Relaxed structures from a DFT study of these cases:
- an Al vacancy with added H near the interface of amorphous Al2O3 on amorphous InGaZnO4
- an Al vacancy near the interface of amorphous Al2O3 on amorphous InGaZnO4

They can include metastable forms and reference structures, such as a clean host or a free molecule. Learned potentials proposed many of the starting structures, and made any amorphous part.

A periodic cell (Al51Ga20HIn20O158Zn20), relaxed in r2SCAN:
270
Lattice="11 0 0 0 11 0 0 0 25.6374" pbc="T T T"
O 7.579 9.493 0.25
Ga 8.26 3.746 0.318
O 0.273 9.929 0.252
In 2.561 3.957 0.512
Zn 6.865 0.244 0.648
O 5.686 7.173 0.598
Zn 3.581 0.534 0.702
O 8.963 5.334 1.033
Ga 5.684 5.304 1.087
In 3.577 7.531 1.078
O 1.395 7.724 1.115
In 9.416 9.107 1.106
O 5.894 3.251 1.18
In 10.953 6.146 1.16
O 3.831 5.402 1.321
O 3.091 2.215 1.623
O 9.048 2.661 1.599
O 3.356 9.773 1.563
O 0.408 0.974 1.748
Zn 10.95 2.887 1.66
Zn 1.488 9.648 1.837
O 5.643 0.329 2.184
O 0.909 4.46 2.18
O 9.69 7.511 2.528
Ga 5.806 2.102 2.565
O 8.845 10.528 2.611
O 6.413 5.586 2.856
Zn 8.453 5.795 2.895
Ga 10.427 0.304 3.14
O 4.388 7.732 3.079
Ga 2.89 2.018 3.422
In 4.384 9.915 3.43
Zn 8.838 2.841 3.518
O 0.456 9.713 3.499
O 1.141 6.707 3.676
O 7.149 1.987 3.83
O 4.627 2.696 3.882
Zn 5.025 4.718 3.998
Ga 1.347 4.854 3.967
Ga 10.808 7.945 3.951
O 2.96 0.339 4.106
O 9.305 4.558 4.195
Zn 2.961 7.119 4.274
In 6.123 7.393 4.283
O 10.073 1.512 4.447
O 1.675 2.979 4.353
O 6.174 9.477 4.394
In 7.626 10.958 4.411
O 3.223 5.181 4.555
O 8.002 6.974 5.012
Zn 1.681 10.15 5.005
O 3.073 8.834 5.127
Ga 5.76 2.396 5.501
O 6.21 4.208 5.511
Zn 0.11 2.769 5.625
O 10.761 8.092 5.743
O 8.954 10.175 5.818
O 0.81 4.827 5.852
In 8.29 5.042 5.913
O 6.726 0.969 6.105
O 5.14 6.801 6.08
In 2.777 3.979 6.314
O 4.154 2.282 6.533
Zn 0.353 6.479 6.693
In 8.789 8.245 6.665
O 1.022 10.682 6.757
In 4.007 8.288 6.924
In 9.971 0.391 7.15
Zn 2.798 0.858 7.056
O 1.498 2.47 7.138
O 9.753 2.514 7.119
Zn 5.648 5.338 7.344
O 9.466 6.273 7.338
O 4.245 10.378 7.345
O 1.878 7.555 7.563
O 7.472 4.453 7.745
O 7.04 8.803 7.765
Ga 0.959 9.15 7.824
In 6.405 10.846 7.81
O 3.969 4.476 7.971
O 10.219 8.945 8.418
In 8.054 2.586 8.504
Ga 4.36 2.701 8.503
O 8.385 0.388 8.561
O 6.047 1.947 8.651
In 0.275 3.078 8.74
Zn 8.544 5.585 8.961
O 4.249 8.288 9.031
O 3.297 1.17 9.056
O 5.95 6.015 9.249
O 10.893 1.033 9.301
O 2.001 9.703 9.332
Ga 3.9 10.183 9.255
O 9.493 3.917 9.571
Zn 2.329 7.534 9.551
In 6.357 8.072 9.582
Zn 1.612 0.507 9.942
O 5.644 10.5 9.906
O 1.687 3.923 9.986
Ga 10.034 7.982 10.035
O 8.39 7.094 10.179
O 0.519 6.959 10.332
O 4.515 3.372 10.381
Ga 4.728 5.239 10.358
In 9.336 0.302 10.536
Zn 5.973 1.467 10.584
O 7.933 1.889 10.705
O 3.233 6.366 10.782
Ga 2.84 3.008 11.172
O 9.849 9.418 11.24
O 2.126 1.373 11.561
In 9.152 3.303 11.59
In 1.255 5.385 11.58
O 6.037 8.322 11.663
O 3.526 9.326 11.808
Ga 4.343 7.493 11.947
O 5.431 5.837 12.038
Zn 7.426 6.519 12.001
O 0.014 3.657 12.214
Zn 5.322 10.16 12.204
O 5.196 1.122 12.293
O 10.121 1.036 12.467
O 2.817 4.178 12.575
O 8.082 4.759 12.567
Ga 0.945 1.195 12.915
Ga 9.946 8.939 13.035
O 8.397 7.86 13.171
O 0.671 8.258 13.309
Ga 2.408 9.109 13.274
Zn 4.335 4.925 13.461
O 3.401 7.355 13.512
O 0.565 5.604 13.587
Ga 5.829 2.026 13.704
O 7.684 2.098 13.789
O 1.556 10.727 13.848
Al 0.098 3.967 14.011
O 5.858 3.838 14.076
Al 7.726 3.935 14.088
O 6.255 10.056 14.093
O 0.838 2.35 14.305
Ga 7.206 8.492 14.364
O 9.581 10.068 14.475
In 9.401 1.179 14.59
Al 0.571 6.987 14.6
O 9.45 3.563 14.697
O 3.093 9.225 15.131
Al 3.576 7.476 15.333
O 5.943 7.458 15.32
O 5.189 1.433 15.397
O 4.123 5.686 15.397
O 7.558 5.146 15.489
O 10.178 7.379 15.476
Al 1.888 10.429 15.61
Al 5.94 10.87 15.62
O 1.931 6.734 15.665
O 2.983 3.373 15.806
Al 9.876 8.975 15.917
O 0.592 4.227 15.952
Al 2.396 5.037 16.042
Al 5.785 5.698 16.035
Al 1.331 2.48 16.056
O 7.668 0.259 16.202
O 8.053 8.83 16.169
H 7.928 10.261 16.248
O 2.185 0.971 16.333
O 0.426 9.731 16.406
O 10.468 1.843 16.484
Al 4.479 2.737 16.47
Al 9.73 3.539 16.528
O 8.494 5.035 16.645
O 5.48 9.676 16.813
O 5.571 4.081 16.949
Al 6.588 8.183 17.002
O 7.908 2.68 17.153
O 3.88 7.636 17.274
O 6.519 6.422 17.525
Al 7.17 4.164 17.668
Al 7.781 1.099 17.812
O 2.478 5.197 17.82
O 2.682 10.138 17.772
Al 4.134 9.266 17.855
O 4.173 1.893 17.979
O 1.421 2.61 18.044
Al 0.929 9.56 18.118
Al 2.53 1.003 18.179
Al 2.711 6.847 18.348
O 10.055 3.557 18.358
O 1.321 7.883 18.536
Al 10.763 1.812 18.566
O 6.376 0.49 18.657
O 9.239 0.773 18.726
Al 1.222 4.292 18.702
O 10.181 9.067 18.677
O 0.8 0.238 18.809
O 6.875 8.533 18.753
O 0.121 5.638 19.019
Al 7.217 6.766 19.152
O 7.516 4.647 19.329
O 8.957 6.709 19.281
Al 10.678 7.378 19.282
Al 9.445 4.952 19.387
Al 5.012 1.47 19.52
O 4.553 9.286 19.626
Al 9.436 10.295 19.695
Al 6.353 9.951 19.829
O 3.47 6.705 19.949
O 3.229 0.835 19.953
O 0.371 1.984 20.405
O 5.949 2.771 20.441
O 1.948 4.192 20.366
O 5.977 6.356 20.36
O 7.949 10.25 20.561
Al 0.943 0.248 20.69
Al 6.13 4.591 20.808
Al 4.859 7.727 20.761
O 1.962 9.724 20.805
O 5.503 0.323 20.905
O 0.05 7.439 21.029
Al 3.678 10.363 20.983
O 9.774 4.623 21.058
Al 2.959 5.465 21.09
O 10.405 10.443 21.109
Al 1.292 2.971 21.498
O 6.214 8.752 21.459
O 4.386 4.564 21.647
Al 6.569 1.629 21.82
Al 1.598 8.181 21.769
Al 0.06 5.764 21.888
O 3.609 8.336 21.968
O 1.837 6.314 22.154
Al 7.576 9.617 22.166
O 8.229 2.322 22.259
O 7.166 4.85 22.309
O 0.999 0.53 22.501
O 2.704 2.451 22.506
Al 8.81 4.151 22.459
O 0.527 4.013 22.673
O 3.819 10.9 22.771
Al 4.135 3.371 22.932
Al 10.597 10.279 22.88
O 6.959 0.1 23.019
O 9.054 9.087 22.999
O 5.599 2.405 23.116
O 9.786 5.942 23.144
Al 2.46 0.864 23.322
O 0.753 8.895 23.275
O 5.009 6.489 23.482
Al 4.13 7.957 23.611
Al 6.546 5.789 23.699
Al 5.314 10.843 23.729
Al 9.27 7.476 23.788
Al 8.688 1.705 23.878
O 9.999 0.537 24.187
O 9.314 3.522 24.189
O 7.56 7.187 24.18
Al 0.098 3.944 24.348
O 5.36 9.143 24.252
O 4.059 3.511 24.691
O 2.818 8.059 24.741
O 2.144 0.541 24.98
Al 5.707 2.671 25.015
Al 1.037 8.417 25.018
O 6.666 4.616 25.063
O 5.164 0.848 25.18
O 7.484 1.956 25.17
O 0.998 5.162 25.219
O 10.258 7.693 25.244
Al 6.562 8.247 25.206
O 0.57 2.585 25.357
Al 0.449 0.757 25.531

A periodic cell (Al51Ga20HIn20O158Zn20), relaxed in r2SCAN:
270
Lattice="11 0 0 0 11 0 0 0 25.6374" pbc="T T T"
O 7.592 9.496 0.24
Ga 8.296 3.769 0.35
O 0.286 9.953 0.287
In 2.573 3.98 0.511
O 5.732 7.191 0.645
Zn 6.936 0.247 0.712
Zn 3.537 0.559 0.705
Ga 5.708 5.316 1.1
O 8.996 5.344 1.089
In 10.973 6.169 1.142
In 3.606 7.537 1.065
O 1.418 7.745 1.126
In 9.431 9.111 1.071
O 5.887 3.24 1.2
O 3.854 5.413 1.326
O 3.104 2.229 1.641
O 9.086 2.674 1.625
Zn 10.986 2.938 1.637
O 3.377 9.818 1.591
O 0.418 1.022 1.761
Zn 1.504 9.649 1.86
O 0.953 4.503 2.162
O 5.843 0.296 2.369
O 9.691 7.548 2.523
O 8.833 10.605 2.507
Ga 5.838 2.121 2.595
O 6.433 5.566 2.868
Zn 8.488 5.828 2.956
Ga 10.411 0.318 3.119
O 4.367 7.719 3.071
Ga 2.88 2.036 3.438
Zn 8.895 2.863 3.539
O 0.441 9.74 3.498
In 4.33 9.895 3.485
O 1.122 6.733 3.686
O 7.193 2.091 3.85
O 4.631 2.693 3.898
Zn 5.033 4.708 3.981
Ga 1.372 4.89 3.96
Ga 10.79 7.978 3.957
O 2.942 0.367 4.146
O 9.405 4.555 4.237
In 7.457 10.933 4.202
O 1.652 3.022 4.326
Zn 2.947 7.125 4.259
In 6.096 7.349 4.294
O 10.132 1.465 4.526
O 6.083 9.414 4.473
O 3.245 5.19 4.552
O 7.996 6.92 4.98
Zn 1.65 10.172 5.033
O 3.029 8.845 5.103
Ga 5.772 2.429 5.507
O 6.213 4.245 5.53
Zn 0.158 2.944 5.63
O 8.845 10.095 5.556
O 10.728 8.125 5.748
O 0.89 4.913 5.885
In 8.333 5.014 5.938
O 6.669 0.924 5.992
O 5.087 6.814 6.091
In 2.837 4.063 6.365
In 9.867 0.528 6.62
O 4.186 2.347 6.568
In 8.771 8.254 6.631
Zn 0.36 6.549 6.732
O 0.919 10.734 6.735
In 3.942 8.309 6.918
O 9.777 2.635 7.035
Zn 2.789 0.914 7.068
O 1.553 2.535 7.131
Zn 5.687 5.372 7.329
O 9.466 6.28 7.339
O 4.194 10.403 7.309
O 1.825 7.684 7.579
O 7.06 8.799 7.738
In 6.416 10.829 7.704
O 7.49 4.423 7.762
Ga 0.868 9.277 7.91
O 4.019 4.51 8.054
O 8.489 0.403 8.257
In 8.121 2.552 8.476
Ga 4.429 2.697 8.527
O 10.165 8.939 8.537
O 6.108 1.917 8.633
In 0.302 3.053 8.735
Zn 8.573 5.545 8.966
O 4.242 8.314 9.019
O 3.348 1.178 9.075
O 5.97 6.074 9.204
Ga 3.918 10.206 9.231
O 0.018 1.065 9.302
O 1.995 9.752 9.375
O 9.52 3.864 9.604
Zn 2.309 7.599 9.552
In 6.379 8.118 9.578
O 5.724 10.449 9.788
O 1.704 3.87 10.038
Zn 1.682 0.562 10.052
Ga 10.024 7.881 10.135
In 9.451 0.05 10.187
Ga 4.704 5.26 10.23
O 8.371 7.01 10.208
O 0.529 6.866 10.269
O 4.578 3.39 10.379
Zn 6.107 1.326 10.543
O 8.07 1.647 10.588
O 3.235 6.385 10.743
Ga 2.948 3.008 11.193
O 9.761 9.302 11.281
In 1.305 5.354 11.527
In 9.15 3.083 11.576
O 2.31 1.373 11.666
O 6.069 8.342 11.667
O 3.586 9.358 11.773
Zn 7.384 6.32 11.91
Ga 4.392 7.487 11.893
O 5.426 5.801 11.954
O 10.376 0.603 12.205
O 5.284 1.092 12.241
O 0.029 3.279 12.299
Zn 5.365 10.145 12.267
O 8.144 4.609 12.497
O 2.809 4.185 12.597
Ga 0.913 1.438 12.824
Ga 10.63 9.827 12.905
O 0.799 8.302 13.107
Ga 2.512 9.112 13.247
Zn 4.366 4.925 13.437
O 0.367 5.539 13.399
O 8.116 7.433 13.368
O 3.51 7.368 13.483
Ga 5.872 1.959 13.698
O 7.75 2.055 13.689
O 1.366 10.689 13.758
O 5.874 3.789 14.02
Al 0.039 3.905 14.043
H 8.88 7.181 13.972
Al 7.725 3.903 14.057
O 6.229 10.058 14.136
Al 0.548 6.999 14.335
O 0.73 2.256 14.415
Ga 7.029 8.437 14.391
O 9.549 10.138 14.392
O 9.396 3.538 14.76
In 9.23 1.152 14.918
O 10.079 7.407 15.093
O 3.011 9.226 15.103
Al 3.569 7.458 15.311
O 5.227 1.406 15.394
O 4.048 5.628 15.4
O 5.734 7.457 15.391
O 7.489 5.13 15.467
O 1.863 6.698 15.46
Al 1.753 10.397 15.55
Al 9.729 8.954 15.736
Al 6.107 10.877 15.72
O 2.945 3.344 15.847
O 0.564 4.242 15.87
Al 2.312 5.03 16.014
Al 1.312 2.465 16.113
Al 5.696 5.69 16.055
O 7.982 8.669 16.07
O 7.724 0.39 16.242
O 2.106 0.904 16.328
O 0.302 9.652 16.368
Al 4.464 2.692 16.463
O 10.448 1.908 16.621
Al 9.711 3.62 16.573
O 8.478 5.14 16.598
O 5.548 4.049 16.947
O 5.469 9.676 16.854
Al 6.577 8.185 17.022
O 8.008 2.809 17.277
O 3.756 7.625 17.255
O 6.475 6.382 17.545
Al 7.15 4.276 17.654
Al 7.798 1.16 17.825
O 2.238 5.251 17.796
Al 4.083 9.252 17.835
O 2.604 10.081 17.798
O 4.152 1.825 17.964
O 1.44 2.601 18.052
Al 0.827 9.541 18.096
Al 2.501 0.954 18.177
O 10.235 3.78 18.353
Al 2.626 6.849 18.373
O 1.198 7.841 18.537
Al 10.784 1.826 18.571
O 6.392 0.525 18.674
O 0.763 0.229 18.804
O 9.229 0.885 18.814
Al 1.164 4.262 18.83
O 6.893 8.506 18.769
O 10.139 9.112 18.779
Al 7.223 6.743 19.162
O 9 6.675 19.195
O 7.502 4.689 19.34
Al 10.636 7.45 19.429
Al 4.997 1.467 19.524
Al 9.419 4.946 19.482
O 4.547 9.278 19.607
O 0.224 5.634 19.652
Al 9.421 10.386 19.742
Al 6.351 9.956 19.818
O 3.484 6.682 19.911
O 3.187 0.818 19.969
O 0.396 2.023 20.38
O 2.128 4.069 20.356
O 5.988 6.361 20.388
O 5.92 2.774 20.48
O 7.927 10.281 20.584
Al 0.96 0.268 20.683
Al 4.857 7.733 20.737
Al 6.112 4.596 20.849
O 1.952 9.724 20.837
O 5.469 0.313 20.905
Al 3.678 10.351 21.002
O 9.609 4.516 21.116
Al 2.966 5.455 21.076
O 10.393 10.536 21.146
O 10.916 7.609 21.167
Al 1.363 2.932 21.512
O 6.212 8.751 21.454
O 4.403 4.611 21.713
Al 0.02 5.746 21.718
Al 6.545 1.605 21.849
Al 1.548 8.205 21.806
O 1.793 6.344 22.047
O 3.624 8.322 21.965
Al 7.566 9.617 22.179
O 8.19 2.3 22.322
O 7.113 4.834 22.372
O 1.017 0.603 22.491
Al 8.738 4.116 22.533
O 2.754 2.454 22.558
O 0.558 4.023 22.607
O 3.827 10.882 22.809
Al 10.599 10.318 22.893
O 6.934 0.085 23.039
Al 4.165 3.391 22.973
O 9.056 9.111 23.013
O 9.82 5.925 23.114
O 5.591 2.368 23.168
Al 2.477 0.867 23.335
O 0.784 8.976 23.317
O 5.005 6.494 23.595
Al 4.14 7.972 23.614
Al 9.309 7.47 23.745
Al 6.546 5.8 23.75
Al 5.314 10.843 23.785
Al 8.692 1.702 23.921
O 10.016 0.551 24.218
O 9.326 3.524 24.22
O 7.592 7.189 24.179
Al 0.125 3.993 24.288
O 5.369 9.139 24.274
O 4.094 3.522 24.732
O 2.83 8.087 24.75
O 2.136 0.547 24.988
Al 1.054 8.453 25.034
Al 5.715 2.643 25.062
O 6.71 4.634 25.12
O 7.499 1.949 25.219
O 1.024 5.189 25.197
O 10.287 7.701 25.222
Al 6.583 8.242 25.207
O 5.183 0.822 25.27
O 0.591 2.625 25.334
Al 0.449 0.79 25.543

A periodic cell (Al51Ga20HIn20O158Zn20), relaxed in r2SCAN:
270
Lattice="11 0 0 0 11 0 0 0 25.6374" pbc="T T T"
O 7.577 9.497 0.25
O 0.272 9.91 0.24
Ga 8.247 3.738 0.342
In 2.543 3.942 0.546
Zn 6.86 0.253 0.638
O 5.675 7.16 0.602
Zn 3.6 0.524 0.708
Ga 5.669 5.292 1.114
O 8.945 5.324 1.058
In 3.561 7.519 1.093
O 1.38 7.708 1.119
In 9.412 9.098 1.119
O 5.878 3.239 1.183
In 10.941 6.129 1.194
O 3.816 5.393 1.324
O 3.078 2.199 1.634
O 9.041 2.637 1.597
O 3.35 9.75 1.553
Zn 10.944 2.848 1.685
O 0.409 0.938 1.75
Zn 1.484 9.643 1.84
O 5.591 0.328 2.137
O 0.899 4.428 2.192
O 9.686 7.5 2.536
Ga 5.791 2.085 2.57
O 8.847 10.51 2.617
O 6.397 5.567 2.872
Zn 8.439 5.793 2.929
O 4.376 7.711 3.086
Ga 10.429 0.279 3.154
Ga 2.882 1.997 3.435
In 4.379 9.894 3.424
Zn 8.821 2.823 3.521
O 0.46 9.691 3.506
O 1.135 6.68 3.667
O 7.142 1.948 3.816
O 4.619 2.674 3.893
Zn 5.019 4.699 4.034
Ga 1.336 4.827 3.982
Ga 10.811 7.926 3.959
O 2.95 0.308 4.088
O 9.295 4.534 4.201
Zn 2.955 7.094 4.292
In 6.116 7.379 4.295
O 10.064 1.502 4.436
O 1.661 2.951 4.366
O 6.185 9.462 4.353
In 7.639 10.94 4.432
O 3.209 5.156 4.565
O 7.999 6.944 5.007
Zn 1.688 10.129 5.019
O 3.079 8.812 5.136
Ga 5.736 2.365 5.521
O 6.209 4.171 5.525
Zn 0.096 2.733 5.647
O 10.759 8.064 5.747
O 8.971 10.156 5.826
O 0.796 4.805 5.858
In 8.293 5.014 5.93
O 6.699 0.93 6.099
O 5.129 6.777 6.08
In 2.757 3.955 6.33
O 4.129 2.254 6.54
Zn 0.35 6.457 6.709
In 8.787 8.223 6.671
O 1.025 10.66 6.766
In 4.011 8.272 6.94
Zn 2.779 0.835 7.096
O 9.739 2.479 7.132
In 9.969 0.353 7.198
O 1.48 2.449 7.158
O 9.465 6.252 7.344
Zn 5.648 5.316 7.355
O 4.225 10.359 7.37
O 1.879 7.533 7.564
O 7.019 8.781 7.742
O 7.475 4.435 7.758
Ga 0.964 9.129 7.832
In 6.386 10.831 7.824
O 3.962 4.458 7.965
O 10.218 8.932 8.411
In 8.046 2.562 8.523
Ga 4.348 2.686 8.512
O 8.366 0.352 8.574
O 6.034 1.932 8.639
In 0.263 3.05 8.772
Zn 8.563 5.552 8.982
O 4.248 8.269 9.043
O 3.284 1.157 9.085
O 5.939 6 9.244
O 10.877 0.996 9.311
O 1.993 9.676 9.346
Ga 3.894 10.157 9.295
O 9.481 3.877 9.6
Zn 2.318 7.507 9.552
In 6.366 8.054 9.576
O 5.645 10.494 9.908
Zn 1.596 0.472 9.971
O 1.687 3.912 9.988
Ga 10.035 7.974 10.037
O 8.388 7.089 10.158
O 0.509 6.929 10.32
O 4.514 3.361 10.375
Ga 4.722 5.229 10.363
In 9.314 0.276 10.56
Zn 5.954 1.451 10.587
O 7.908 1.861 10.69
O 3.232 6.364 10.79
Ga 2.839 2.984 11.167
O 9.87 9.402 11.247
O 2.073 1.377 11.57
In 9.133 3.233 11.636
In 1.262 5.379 11.595
O 6.044 8.323 11.647
O 3.551 9.353 11.795
Ga 4.357 7.505 11.932
O 5.437 5.834 12.028
Zn 7.425 6.516 11.994
O 10.991 3.708 12.218
O 5.168 1.153 12.301
Zn 5.348 10.172 12.26
O 10.074 1.108 12.473
O 2.842 4.168 12.552
O 8.116 4.776 12.562
Ga 0.894 1.223 12.938
Ga 9.967 8.872 13.043
O 8.395 7.834 13.144
O 0.721 8.223 13.232
Ga 2.415 9.128 13.246
Zn 4.322 4.949 13.448
O 3.42 7.365 13.497
Ga 5.819 2.078 13.698
O 7.673 2.167 13.664
O 0.674 5.577 13.659
O 1.52 10.73 13.818
Al 0.101 3.963 14.007
O 5.876 3.914 14.133
Al 7.758 3.959 14.074
O 6.318 10.072 14.074
O 0.917 2.409 14.306
Ga 7.251 8.499 14.375
O 9.579 10.066 14.405
In 9.25 1.135 14.645
Al 0.63 7.02 14.591
O 9.471 3.525 14.707
O 3.07 9.235 15.11
O 5.902 7.444 15.281
Al 3.61 7.502 15.311
O 5.251 1.438 15.378
O 4.092 5.692 15.393
O 10.213 7.482 15.374
O 7.602 5.092 15.53
Al 1.871 10.454 15.566
Al 6.163 10.913 15.632
O 1.953 6.783 15.708
O 3.002 3.397 15.828
Al 9.806 9.044 15.888
Al 2.396 5.061 16.049
Al 5.768 5.681 15.955
O 7.786 0.442 16.117
Al 1.363 2.486 16.064
O 0.597 4.233 16.05
O 8.039 8.729 16.128
O 2.218 0.974 16.314
Al 4.522 2.741 16.429
O 0.401 9.783 16.386
O 10.53 1.853 16.521
Al 9.778 3.538 16.543
O 8.67 5.168 16.587
O 5.53 9.72 16.783
O 5.6 4.088 16.925
Al 6.584 8.187 16.951
O 8.059 2.829 17.218
O 3.942 7.665 17.271
Al 7.24 4.338 17.525
O 6.555 6.381 17.473
Al 7.871 1.161 17.715
O 2.408 5.244 17.841
Al 4.178 9.316 17.811
O 2.709 10.158 17.767
O 4.232 1.899 17.937
O 1.492 2.604 18.065
Al 0.957 9.594 18.063
Al 2.586 1.033 18.157
Al 2.744 6.886 18.31
O 10.225 3.547 18.43
Al 10.835 1.778 18.541
O 1.37 7.934 18.533
O 6.466 0.54 18.614
Al 1.046 4.338 18.568
O 9.277 0.807 18.726
O 6.817 8.48 18.728
O 10.187 9.064 18.652
O 0.826 0.219 18.829
O 10.853 5.781 18.751
Al 7.123 6.724 19.146
O 7.659 4.828 19.185
Al 10.77 7.465 19.27
Al 9.447 4.886 19.397
Al 5.092 1.515 19.456
O 4.569 9.333 19.615
Al 9.457 10.322 19.662
O 8.849 6.949 19.776
Al 6.381 9.977 19.756
O 3.29 0.892 19.916
O 3.437 6.746 19.944
O 1.7 4.366 20.34
O 0.389 1.951 20.425
O 5.987 2.848 20.419
O 5.905 6.313 20.356
O 7.968 10.203 20.519
Al 0.942 0.23 20.709
H 8.874 7.13 20.725
Al 4.836 7.761 20.748
O 2.017 9.752 20.835
O 5.557 0.373 20.856
Al 5.987 4.604 20.926
Al 3.715 10.451 20.931
O 0.153 7.389 20.994
O 9.803 4.623 21.056
Al 2.881 5.508 21.06
O 10.413 10.394 21.097
O 6.216 8.735 21.447
Al 1.246 3.021 21.463
O 4.269 4.549 21.633
Al 6.566 1.666 21.816
Al 1.662 8.195 21.802
Al 0.119 5.746 21.933
O 3.614 8.296 21.995
Al 7.561 9.631 22.137
O 1.866 6.321 22.246
O 8.227 2.346 22.264
O 7.153 4.877 22.312
O 0.981 0.482 22.527
O 2.652 2.452 22.471
Al 8.811 4.175 22.463
O 0.514 4.02 22.706
O 3.841 10.933 22.731
Al 4.066 3.371 22.95
Al 10.589 10.26 22.88
O 6.941 0.109 22.994
O 9.031 9.071 22.974
O 5.582 2.471 23.087
O 9.746 5.988 23.077
Al 2.45 0.855 23.308
O 0.735 8.861 23.276
O 5 6.433 23.498
Al 4.129 7.905 23.629
Al 6.548 5.783 23.741
Al 5.308 10.817 23.721
Al 9.253 7.487 23.81
Al 8.692 1.717 23.881
O 9.979 0.525 24.183
O 9.309 3.542 24.193
O 7.553 7.181 24.211
O 5.352 9.12 24.248
Al 0.095 3.909 24.381
O 4.019 3.487 24.702
O 2.811 8.038 24.748
O 2.159 0.532 24.974
Al 5.694 2.679 25.007
Al 1.03 8.392 25.024
O 5.161 0.852 25.144
O 6.658 4.597 25.076
O 7.474 1.96 25.159
O 0.971 5.145 25.24
Al 6.553 8.248 25.229
O 10.244 7.678 25.254
O 0.561 2.552 25.371
Al 0.458 0.729 25.531
